First-principles data

We ran DFT-r2SCAN on Fe1 H3 Nb1 in Cmcm and found that its formation energy per atom is -0.09 eV/atom.

When Sr4Ta2O9 in P-3m1 is calculated with DFT-HSE06, the formation energy per atom is -3.03 eV/atom.

When As2 Ba1 Cu4 in R-3m is calculated with DFT-r2SCAN, the formation energy per atom is -0.40 eV/atom.

When F6 Mn1 Pd2 in P2 is calculated with r²SCAN+U, the formation energy per atom is -1.92 eV/atom.